| Formula | Space group | Functional | Result |
|---|---|---|---|
| C11H8Br3HgN3O | C2/m, monoclinic | r2SCAN+rVV10 | nearest-neighbour Hg–Br distance 2.47 Å; nearest-neighbour Hg–N distance 2.47 Å |
| Pd6La6P17 | I-43m, cubic | r2SCAN | average Bader charge of La 1.72 e; average Bader charge of Pd -0.33 e; average Bader charge of P -0.49 e |